Crystal & Space group & Case & Theory & Remark & Result \\
\hline
omega-phase titanium & - & (0001) slab, 4.7 Å film & PBEsol & - & density of states within about 0.2 eV of the Fermi level 1.746 states/eV per atom \\
NiPt & - & (110)-oriented film, about 12 Å thick ({100} on the underlying cubic axes), with Cu for the outermost Pt & LDA & - & density of states within about 0.2 eV of the Fermi level 1.657 states/eV per atom; spin polarisation near the Fermi level -53.36 %; largest spin moment on one atom 0.702 μB \\
Co2GaAs & - & (001) film, about 9 Å thick (on the ordered crystal's own axes), with Pt for the outermost Co & PBEsol & doubtful & density of states within about 0.2 eV of the Fermi level 0.651 states/eV per atom \\
HfTiTaN3 & #156 & (11-20) slab, 4.6 Å film & LDA & - & density of states within about 0.2 eV of the Fermi level 0.575 states/eV per atom \\
TiSe & Pnma & (100) surface, 6.4 Å film & PBE & - & density of states within about 0.2 eV of the Fermi level 0.840 states/eV per atom \\
ordered In0.25Al0.75 & - & (0001)-oriented film, about 8 Å thick, with Y for the outermost In & PBE & doubtful & density of states within about 0.2 eV of the Fermi level 0.710 states/eV per atom \\
ordered NiSi0.5Ge0.5 & #26 & (010) slab, 11.3 Å film & PBE & - & density of states within about 0.2 eV of the Fermi level 0.488 states/eV per atom \\
Ta5Nb & #10 & (100) slab, 8.5 Å film & r²SCAN & - & density of states within about 0.2 eV of the Fermi level 1.236 states/eV per atom \\